Crystal & Space group & System & experiment & Method & Unit cell dimension a [Å] & Lattice parameter c [Å] & Mass density [g/cm³] & ⟨d$_{NN}$⟩ [Å] & Shortest S–neighbor distance in the first coordination shell [Å] & Longest S–X distance (X = first-shell neighbor) [Å] \\
\hline
3R-NbS2 & R3m & +3% uniaxial strain along [11-20] & unstrained NbS2 (rhombohedral, R3m): a = 3.33, c = 17.891 Å, density 4.4 g/cm³ (298 K) & r2SCAN+D3(BJ) & 3.326 & 18.10 & 4.424 & 2.465 & 2.464 & 2.488 \\